First-principles data

* Ti2MgSi4O12 (P1): r2SCAN+U hole effective mass at 2° from the c axis 36 m₀
* SnCuTl2Br5 (Cmc2_1), 119Sn Mössbauer effect: r2SCAN+rVV10 isomer shift (IS) at the Sn site relative to CaSnO3 or SnO2 4.06 mm/s, ΔEQ(Sn) 0.55 mm/s, Sn-site Vzz -6.58 ×10²¹ V/m², quadrupole asymmetry parameter for tin 0.18
* VOF3 (Cm): r2SCAN+rVV10 hole density-of-states effective mass 6.2 m₀, effective density of states in the valence band at 300 K 3.9e+20 cm⁻³, energy separation between the two highest valence bands 0.19 eV
* AmNaPO4 (P3m1): r²SCAN mean atomic volume 13 Å³/atom
* Pt3Cd2O8 (R-3m): r²SCAN effective mass of electrons 1.30 m₀
* Bi2ZnMnO6 (P4mm): r2SCAN+U effective mass of electrons 1.30 m₀
* Ca3Pd4Al7 (C2/m): r²SCAN intraband plasma frequency 4.01 eV, Fermi velocity vF (rms) 5.80 ×10⁵ m/s, figure of merit ρ0λ 18.8 ×10⁻¹⁶ Ω m², lowest plasma frequency ωp 2.69 eV, maximum plasma frequency 5.00 eV, ρλ product along the best axis 12.5 ×10⁻¹⁶ Ω m²
* CoBa2CsO4 (Cmcm): r2SCAN+U energy separation to the next valence band of the same spin 0.00 eV
* Zn2Pt4Pd3 (C2/m): r²SCAN real permittivity ε′ at 633 nm -13, ε2 at 633 nm 18
* La2CuGeN (P21/m): HSE theoretical Eg 0.0 eV
* La4MgCo (C2/c): r²SCAN average Bader volume of La 32.5 Å³, average Bader volume of Mg 33.5 Å³, average Bader volume of Co 21.7 Å³
* RhVO4 (Cmcm): r²SCAN compression modulus 107 GPa
* PtNi2Rb2S4 (Fmmm): r²SCAN Rb-site Vzz -2.61 ×10²¹ V/m², quadrupole asymmetry parameter for rubidium 0.46, Rb quadrupolar coupling constant CQ (absolute value) 8.41 MHz, highest Rb NQR frequency 4.35 MHz, Ni-site Vzz -12.8 ×10²¹ V/m², quadrupole asymmetry parameter for nickel 0.34
* CrMgAgF6 (P-31c): r2SCAN+U convex hull distance ΔE_hull 32 meV/atom, calculated density 4.08 g/cm³
* VNiRuAl (F-43m): r²SCAN minimum nickel–aluminum bond distance d_min 2.55 Å, minimum vanadium–nickel bond distance d_min 2.55 Å, minimum vanadium–ruthenium bond distance d_min 2.55 Å
* RhW2B2 (Immm): r²SCAN B quadrupolar coupling constant CQ (absolute value) 0.442 MHz, highest B NQR frequency 0.226 MHz
* Mo2NbTi6 (P-3m1): r²SCAN average Bader volume of Ti 13.0 Å³, average Bader volume of Nb 26.9 Å³, average Bader volume of Mo 22.8 Å³
* C10H17N5O5 (P2_1): r2SCAN+rVV10 average Bader volume of C 7.5 Å³, average Bader volume of H 4.4 Å³, average Bader volume of O 18.2 Å³, average Bader volume of N 13.9 Å³
* Cu2CsBr2Cl (Cmcm): r2SCAN+rVV10 E_f -1.0 eV/atom
* Sr2MnP3O11 (P2_1/c): r2SCAN+U electron effective mass along the c axis 1.3 m₀, electron effective mass along the b axis 4.1 m₀, effective electron mass along a* 32 m₀
* Al9Ni3Sc (R32): r²SCAN volume-specific absorption cross-section σ_abs/V of a small sphere in H₂O (400–700 nm) 9.2 μm²/μm³, volume-specific absorption cross-section σ_abs/V of a small sphere in H₂O (700–1350 nm) 4.1 μm²/μm³
* Ga2Ca3Ge4 (C2/m): r²SCAN g(EF) 0.078 per eV per atom
* PmPr2K3Se6 (C2/m): HSE (remark: 4f levels left out) theoretical Eg 2.6 eV
* La4CoAg (P21/m): r²SCAN mean atomic volume 30 Å³/atom